Simulation summary

formula & symmetry & case & theory & remark & γ$_{surf}$ [J m⁻²] \\
\hline
HfZnAl$_2$ intermetallic & P4/mmm & (111) facet & r2SCAN & - & 1.66 \\
CuIn2AsTe2 & I-4m2 & (001) surface & r²SCAN+rVV10 & may be polar & 0.99 \\
magnesium silver antimonide MgAgSb & I$\bar{4}$c2 & (001) facet & r2SCAN & - & 0.50 \\
Sc$_4$OsPt$_3$ intermetallic & P4/mmm & (103) facet & r2SCAN & - & 1.61 \\